DFT results

We ran HSE06 on neutral antisite Ga on the In sublattice in monoclinic indium gallium selenide InGaSe₃ (space group #9) (pure-element reservoirs, 30-atom supercell) and found that its formation energy is -0.1 eV.

We ran r²SCAN on a (112̄0)-oriented film of Sr-Au-Ag-Al compound SrAu₂AgAl₂ (slab thickness of about 9 Å) and found that its work function is 4.0 eV.

When a (112̄0) slab of wurtzite manganese telluride (d_slab = 8.9 Å) is calculated with r²SCAN (remark: not the ground state), the largest spin moment on one atom is 4.485 μB.

When the (110) surface of Ni8In (space group I4/mmm) (10.7 Å film) is calculated with r²SCAN, the calculated band gap is 0.0 eV.